Calculated properties

A 2D sheet of Hf2 S5 Se1 Zr1 was studied in r²SCAN (remark: doubtful: it includes the strain energy of another functional's geometry), where its enthalpy of mixing from the two-dimensional end members Hf3SeS5 and Zr3SeS5 of the same structure type equals 0.446 meV/atom.